Calculated properties

r2SCAN+rVV10 and r2SCAN gives tetragonal Cu4HfTe4 (space group I-42m) a Fröhlich electron-phonon coupling parameter for holes of 0.132, an Eb (hole polaron) of 3.0 meV, a hole-polaron mass m_pol of 0.70 m0 and an effective LO phonon energy ħω_LO of 22 meV. r2SCAN+rVV10 and r2SCAN gives MoS2 (space group P-6m2) a Fröhlich electron-phonon coupling parameter for holes of 0.011, an Eb (hole polaron) of 0.56 meV, a hole-polaron mass m_pol of 1.0 m0 and an effective LO phonon energy ħω_LO of 49 meV. r2SCAN meta-GGA predicts that chalcopyrite zinc silicon diarsenide (space group I-42d) has a Fröhlich electron-phonon coupling parameter for holes of 0.121, an Eb (hole polaron) of 4.4 meV and an effective LO phonon energy ħω_LO of 36 meV.